Relaxed structures from a DFT study of cleavage through a sheet of interstitial H in the (110) plane of InP (F-43m); 2.03 H per nm² or 1 per 2 primitive cells of the plane, neutral cell, cut between atomic planes 2.09 Å apart, with In and P outermost on both sides

They can include metastable forms, forms that only their symmetry keeps from distorting, and reference structures, such as a clean host or a free molecule. Many lattices were held, and may come from another functional. Learned potentials proposed many of the starting structures, and made any amorphous part.

A slab (14 In and 14 P atoms), relaxed in r2SCAN with the first 4 atoms held:
28
Lattice="4.1764 -5.9063 0 4.1764 5.9063 0 0 0 25" pbc="T T F"
In 0 0 12.515
In 4.176 0 12.515
P 2.088 1.477 12.515
P 6.265 1.477 12.515
P 4.158 -1.296 6.032
P 4.158 4.61 6.032
In 2.069 -2.53 6.689
In 6.246 -2.53 6.689
In 4.161 0.005 8.248
In 8.338 0.005 8.248
P 2.073 1.481 8.356
P 6.25 1.481 8.356
P 4.169 -1.445 10.401
P 4.169 4.461 10.401
In 2.08 -2.933 10.454
In 6.257 -2.933 10.454
In 2.098 -2.936 14.577
In 6.274 -2.936 14.577
P 4.185 -1.448 14.628
P 4.185 4.458 14.628
P 2.1 1.474 16.674
P 6.276 1.474 16.674
In 0.011 -0.003 16.783
In 4.188 -0.003 16.783
In 2.102 -2.54 18.344
In 6.278 -2.54 18.344
P 4.19 -1.304 19
P 4.19 4.603 19

A slab (1 H, 14 In and 14 P atoms), relaxed in r2SCAN with the first 4 atoms held:
29
Lattice="4.1764 -5.9063 0 4.1764 5.9063 0 0 0 25" pbc="T T F"
In 0 0 12.515
In 4.177 0 12.515
P 2.088 1.477 12.515
P 6.265 1.477 12.515
P 4.177 -1.3 6.034
P 4.177 4.607 6.027
In 2.087 -2.539 6.679
In 6.266 -2.539 6.679
In 4.177 -0.001 8.249
In 4.177 5.905 8.243
P 2.088 1.476 8.351
P 6.265 1.476 8.351
In 2.087 -2.935 10.445
In 6.267 -2.935 10.445
P 4.177 -1.449 10.409
P 4.177 4.461 10.402
In 2.101 -2.947 14.592
In 6.252 -2.947 14.592
P 4.177 4.422 14.6
P 4.177 -1.445 14.654
In 4.177 -5.872 16.635
P 2.1 1.474 16.707
P 6.253 1.474 16.707
In 4.177 -0.058 16.823
In 2.273 -2.767 18.605
In 6.08 -2.767 18.605
P 4.177 4.326 18.668
P 4.177 -1.225 19.125
H 4.177 5.21 19.772

A slab (1 H, 14 In and 14 P atoms), relaxed in r2SCAN with the first 4 atoms held:
29
Lattice="4.1764 -5.9063 0 4.1764 5.9063 0 0 0 25" pbc="T T F"
In 0 0 12.515
In 4.176 0 12.515
P 2.088 1.477 12.515
P 6.265 1.477 12.515
P 4.168 -1.294 6.028
P 4.169 4.613 6.039
In 2.082 -2.53 6.689
In 6.255 -2.526 6.695
In 4.17 0.007 8.244
In 4.171 -5.898 8.253
P 2.082 1.484 8.362
P 6.259 1.482 8.353
P 4.169 -1.441 10.395
P 4.175 4.46 10.406
In 2.086 -2.935 10.454
In 6.257 -2.925 10.456
P 4.167 -1.495 14.573
In 6.24 2.945 14.617
In 2.101 2.967 14.58
P 4.18 4.47 14.651
In 4.223 0.026 16.622
P 2.125 1.468 16.692
P 6.271 1.492 16.727
In 0.014 -0.019 16.822
H 3.911 -2.609 17.505
In 6.472 -2.556 18.366
P 4.117 -1.688 18.575
In 5.978 2.867 18.961
P 4.18 4.72 19.124

A slab (1 H, 14 In and 14 P atoms, net moment 1 μB), relaxed in r2SCAN with the first 4 atoms held:
29
Lattice="4.1764 -5.9063 0 4.1764 5.9063 0 0 0 25" pbc="T T F"
In 0 0 12.515
In 4.176 0 12.515
P 2.088 1.477 12.515
P 6.265 1.477 12.515
P 4.211 -1.301 6.027
P 4.212 4.606 6.038
In 2.126 -2.536 6.689
In 6.299 -2.534 6.692
In 4.205 0.001 8.243
In 0.029 0.002 8.253
P 2.116 1.478 8.36
P 6.292 1.477 8.356
P 4.188 -1.443 10.394
P 4.192 4.458 10.405
In 2.104 -2.936 10.454
In 6.275 -2.93 10.455
In 6.265 -2.937 14.58
P 4.155 -1.492 14.57
In 6.231 2.946 14.617
P 4.169 4.469 14.646
In 4.192 0.031 16.618
P 2.094 1.47 16.688
P 6.239 1.497 16.728
In 8.332 -0.011 16.813
H 3.883 -2.602 17.486
In 6.441 -2.561 18.374
P 4.087 -1.685 18.556
In 5.95 2.857 18.972
P 4.167 4.711 19.098

A slab (1 H, 14 In and 14 P atoms, net moment 1 μB), relaxed in r2SCAN with the first 4 atoms held:
29
Lattice="4.1764 -5.9063 0 4.1764 5.9063 0 0 0 25" pbc="T T F"
In 0 0 12.515
In 4.177 0 12.515
P 2.088 1.477 12.515
P 6.265 1.477 12.515
P 4.158 -1.303 6.035
P 4.157 4.603 6.029
In 2.068 -2.536 6.691
In 6.246 -2.54 6.687
In 8.337 -0.002 8.246
In 4.161 -0.001 8.251
P 2.073 1.474 8.354
P 6.25 1.475 8.359
P 4.171 -1.45 10.404
P 4.166 4.459 10.399
In 2.079 -2.931 10.453
In 6.258 -2.94 10.453
In 6.259 -2.953 14.613
In 2.109 -2.935 14.575
P 4.189 -1.442 14.639
P 4.18 4.426 14.59
In 0.051 0.048 16.634
P 2.118 1.517 16.721
P 6.279 1.464 16.677
In 4.176 -0.028 16.811
In 2.261 -2.57 18.349
P 4.122 4.312 18.632
In 6.063 -3.009 18.921
P 4.188 -1.235 19.076
H 4.308 5.193 19.725

A periodic cell of the crystal with a sheet of the guest (1 H, 14 In and 14 P atoms), relaxed in r2SCAN with its height free:
29
Lattice="4.1764 -5.9063 0 4.1764 5.9063 0 -2.0882 -2.9532 14.8861" pbc="T T T"
P 4.25 -1.409 1.109
In 2.109 2.933 1.107
P 4.137 4.505 1.117
In 2.104 -2.754 1.404
In 4.216 0.041 3.228
P 2.11 1.489 3.221
In 4.179 -5.867 3.256
P 6.283 1.526 3.353
P 0.011 -1.455 5.349
P 4.205 -1.473 5.293
In 2.113 2.95 5.341
In 2.105 -2.925 5.442
In 4.201 -0.022 7.387
P 2.115 1.458 7.434
P 2.099 -4.443 7.501
In 0.015 -0.01 7.469
P 4.194 -1.553 9.436
In 2.089 -2.993 9.599
P 0.016 -1.49 9.581
In 2.123 2.906 9.552
In 4.194 -0.077 11.483
P 2.074 -4.497 11.686
In 0.017 -0.035 11.693
P 2.134 1.412 11.659
P 4.192 -1.798 13.378
In 2.01 -3.061 13.797
P 0.017 -1.462 13.843
In 2.2 2.841 13.786
H 4.198 -0.89 14.548

A periodic cell of the crystal with a sheet of the guest (1 H, 14 In and 14 P atoms), relaxed in r2SCAN with its height free:
29
Lattice="4.1764 -5.9063 0 4.1764 5.9063 0 -2.0882 -2.9532 14.8001" pbc="T T T"
In 2.116 2.901 1.095
P 4.177 4.422 1.081
In 2.103 -2.929 1.197
P 4.213 -1.507 1.155
In 0.002 -0.034 3.206
In 4.176 -0.007 3.235
P 6.27 1.447 3.221
P 2.084 1.454 3.196
In 2.092 -2.976 5.313
P 0.004 -1.502 5.303
P 4.179 -1.505 5.304
In 2.091 2.929 5.3
P 2.091 -4.458 7.394
In 0.003 -0.024 7.399
In 4.18 -0.023 7.386
P 2.092 1.451 7.395
In 2.088 -2.96 9.464
P -0.004 -1.499 9.503
P 4.182 -1.507 9.478
In 2.09 2.919 9.492
P 2.124 -4.46 11.544
In 4.192 0.024 11.502
In 0.028 -0.052 11.604
P 2.089 1.468 11.618
In 1.688 -3.323 13.749
H 3.279 -2.014 13.749
P -0.02 -1.466 13.749
P 4.489 -1.211 13.749
In 2.13 2.882 13.749

A periodic cell of the crystal with a sheet of the guest (1 H, 14 In and 14 P atoms), relaxed in r2SCAN with its height free:
29
Lattice="4.1764 -5.9063 0 4.1764 5.9063 0 -2.0882 -2.9532 14.7264" pbc="T T T"
P 4.22 -1.688 0.755
In 2.038 -3.001 1.134
In 2.225 2.905 1.14
P 4.22 4.476 1.118
In 4.216 -0.054 3.211
In 0.041 0.017 3.233
P 2.14 1.469 3.234
P 6.294 1.466 3.223
In 2.12 -2.954 5.316
P 0.04 -1.467 5.318
P 4.217 -1.497 5.335
In 2.137 2.951 5.337
P 2.124 -4.429 7.394
In 0.04 0.009 7.416
In 4.217 -0.001 7.42
P 2.133 1.481 7.427
In 2.128 -2.94 9.469
P 0.041 -1.461 9.513
P 4.217 -1.466 9.52
In 2.13 2.966 9.517
P 2.129 -4.413 11.548
In 0.039 0.021 11.607
In 4.22 0.018 11.61
P 2.131 1.495 11.618
In 2.13 -2.876 13.584
P 0.041 -1.453 13.712
P 4.22 -1.455 13.713
In 2.13 2.962 13.714
H 2.14 -5.492 14.295

A periodic cell of the crystal with a sheet of the guest (1 H, 14 In and 14 P atoms, net moment 1 μB), relaxed in r2SCAN with its height free:
29
Lattice="4.1764 -5.9063 0 4.1764 5.9063 0 -2.0882 -2.9532 14.6416" pbc="T T T"
P 4.176 -1.479 1.047
P 4.176 4.431 1.049
In 2.086 -2.957 1.05
In 2.09 2.95 1.051
In 0 0.001 3.14
In 4.177 0 3.143
P 2.088 1.477 3.143
P 6.265 1.477 3.142
In 2.089 -2.951 5.229
In 6.264 -2.951 5.232
P 0 -1.475 5.23
P 4.177 -1.474 5.233
In 4.176 -5.904 7.318
P 2.088 -4.427 7.317
In 4.177 0.003 7.321
P 2.088 1.478 7.32
In 2.088 -2.953 9.407
P 0 -1.476 9.406
P 4.177 -1.476 9.408
In 2.088 2.954 9.41
P 2.088 -4.432 11.503
In 0.002 -0.004 11.499
In 4.174 -0.003 11.5
P 2.088 1.478 11.501
H 2.088 -5.905 13.596
In 2.088 -2.955 13.596
P -0.003 -1.476 13.596
P 4.179 -1.476 13.596
In 2.088 2.946 13.596

A periodic cell of the crystal with a sheet of the guest (1 H, 14 In and 14 P atoms, net moment 0.8 μB), relaxed in r2SCAN with its height free:
29
Lattice="4.1764 -5.9063 0 4.1764 5.9063 0 -2.0882 -2.9532 14.8889" pbc="T T T"
P 4.243 -1.4 1.119
In 2.109 2.951 1.109
P 4.145 4.516 1.13
In 2.104 -2.773 1.38
In 4.218 0.054 3.229
P 2.109 1.501 3.222
In 4.174 -5.852 3.261
P 6.281 1.544 3.363
P 4.202 -1.467 5.293
In 2.112 2.958 5.342
P 0.011 -1.447 5.356
In 2.103 -2.918 5.452
In 4.2 -0.02 7.385
P 2.115 1.461 7.436
P 2.097 -4.442 7.507
In 0.014 -0.006 7.477
P 4.195 -1.559 9.428
In 2.088 -2.995 9.606
P 0.017 -1.49 9.587
In 2.126 2.904 9.557
In 4.195 -0.091 11.478
P 2.069 -4.507 11.687
In 0.018 -0.036 11.702
P 2.143 1.403 11.66
P 4.194 -1.826 13.35
In 2.009 -3.067 13.8
In 2.203 2.836 13.79
P 0.018 -1.461 13.853
H 4.198 -0.925 14.536

A periodic cell of the crystal with a sheet of the guest (1 H, 14 In and 14 P atoms, net moment 0.9 μB), relaxed in r2SCAN with its height free:
29
Lattice="4.1764 -5.9063 0 4.1764 5.9063 0 -2.0882 -2.9532 14.7466" pbc="T T T"
P 4.222 -1.75 0.677
In 2.034 -3.007 1.13
In 2.234 2.9 1.14
P 4.222 4.485 1.125
In 0.044 0.037 3.239
In 4.219 -0.043 3.208
P 6.295 1.486 3.235
P 2.145 1.49 3.252
In 2.129 -2.931 5.32
P 0.044 -1.451 5.324
P 4.219 -1.466 5.349
In 2.134 2.975 5.347
P 2.128 -4.42 7.394
In 0.044 0.018 7.426
In 4.218 0.012 7.438
P 2.134 1.495 7.438
In 2.131 -2.941 9.471
P 0.045 -1.46 9.521
P 4.216 -1.463 9.533
In 2.13 2.969 9.533
P 2.131 -4.427 11.54
In 0.046 0.011 11.623
In 4.217 0.012 11.627
P 2.132 1.497 11.637
In 2.131 -2.902 13.58
P 0.057 -1.466 13.73
P 4.207 -1.469 13.728
In 2.132 2.964 13.736
H 2.139 -5.56 14.249
